Calculated properties

1. ordered Cd$_{0.25}$Hg$_{0.75}$S$_{0.25}$Te$_{0.75}$ (Amm2, #38), biaxial ε$_∥$ = -1%, (001) plane: Stillinger-Weber (force field) energy relative to the unstrained cell 1.099 meV/atom, mean in-plane stress, positive in tension -0.567 GPa